* α-cristobalite SiO2(101) with 4.9 single silanols per nm², MoOCl4 adsorbed, 1.63 nm² cell: ωB97M-V//r2SCAN+rVV10 (remark: not checked against measurements) molecular adsorption energy (negative if bound) -0.97 eV